DFT results

Crystal	Symmetry	System	Functional	Remark	Result
amorphous SiO₂ with an areal OH density of 4.1 groups/nm²	-	reaction O-H* + O-Ni(iPr-amd)* → (O)2Ni* + HiPr-amd (later ligand exchange; following O-H* + Ni(iPr-amd)2 → O-Ni(iPr-amd)* + HiPr-amd; the grafted Ni is bonded to one O of the surface; iPr-amd = N,N'-diisopropylacetamidinato), surface cell area 1.45 nm²	ωB97M-V//r2SCAN+rVV10	not checked against measurements; may be largely strain; one patch of a glass that a learned potential made	ΔE_rxn (separated products) 2.13 eV; reaction energy ΔE before by-product desorption, products adsorbed -0.53 eV; E_des (product) 2.67 eV
Cu2O	Pn-3m	Cl on O's site next to N on O's site, in its lowest form at each charge	hybrid DFT (HSE06)	not checked against measurements	(+1/0) donor level above the valence band 0.13 eV; pressure coefficient of ε(+1/0) − E_V -1 meV/GPa; pressure coefficient of the depth of the (+1/0) charge transition level below the conduction band edge 25 meV/GPa